Crystal	System	Theory	Remark	Segregation energy relative to a substitutional site in bulk Ru (negative = favorable segregation) [eV]
silicon at the (11-24)[1-100] symmetric tilt grain boundary in hcp ruthenium	substitutional at a Ru site 1.8 Å from the GB plane, one solute per 0.65 nm²	DFT (r2SCAN)	this method missed its lab check	-0.10